crystal	case	functional	average Bader charge of Ga [e]	average Bader charge of Zn [e]	average Bader charge of Ge [e]	average Bader charge of N [e]
Zn-Ge co-doped h-BN-like GaN (16.7% Zn, 16.7% Ge of cation sites), constrained to be planar	zero pressure, one Ga₃₂Zn₈Ge₈N₄₈ SQS	r²SCAN+rVV10	1.70	1.15	2.10	-1.67